DFT results

r2SCAN predicts that the arsenic–beryllium complex (As_Ga–Be_Ga) in GaAs (charge state -1) (remark: such values missed their lab check; one k-point can split like atoms by about 0.3 eV) has an initial-state As 3d binding-energy shift from the perfect crystal (one atom 1.4 Å from the defect's centre) of -0.23 eV, an initial-state As 3d binding-energy shift from the perfect crystal (one atom 2.0 Å from the defect's centre) of 0.64 eV, an initial-state As 3d binding-energy shift from the perfect crystal (mean over 2 atoms 3.0 Å from the defect's centre) of -0.45 eV, an initial-state As 3d binding-energy shift from the perfect crystal (mean over 2 atoms 3.2 Å from the defect's centre) of -0.12 eV, an initial-state As 3d binding-energy shift from the perfect crystal (one atom 4.1 Å from the defect's centre) of -0.47 eV and an initial-state As 3d binding-energy shift from the perfect crystal (one atom 4.4 Å from the defect's centre) of -0.21 eV.